With r2SCAN, we obtain for Sc<sub>6</sub>LiCd<sub>2</sub>Ga<sub>3</sub> (space group Immm) a formation energy of -0.5 eV atom⁻¹.
With PET-OMat-S (machine-learned potential), we obtain for La<sub>2</sub>Ag<sub>2</sub>SiGa (space group P3m1) a formation energy of -0.5 eV atom⁻¹.
Calculations on Rh<sub>7</sub>Co (space group Fm-3m) with r2SCAN (remark: not the ground state) yield a formation energy of 0.0 eV atom⁻¹.
Calculations on Ba<sub>5</sub>Ca<sub>3</sub>Cd<sub>2</sub> (space group P1) with HSE06 yield a formation energy of -0.1 eV atom⁻¹.
With r2SCAN+rVV10, we obtain for SrYZn<sub>2</sub>Ga<sub>2</sub> (space group P-3m1) (remark: doubtful: it includes the strain energy of another functional's geometry) a formation energy of -0.6 eV atom⁻¹.
With r2SCAN+rVV10, we obtain for GeO<sub>2</sub> (space group Pnma) a formation energy of -1.8 eV atom⁻¹. Experiment gives GeO2 (phase not stated) a formation enthalpy of -538 kJ/mol (298 K).
With WC, we obtain for CaTa2O6 (space group P4/mmm) (remark: doubtful: it includes the strain energy of another functional's geometry) a formation energy of -3.0 eV atom⁻¹.
Calculations on Lu<sub>2</sub>Si<sub>2</sub>S<sub>7</sub> (space group C2/m) with LDA (remark: doubtful: it includes the strain energy of another functional's geometry) yield a formation energy of -1.2 eV atom⁻¹.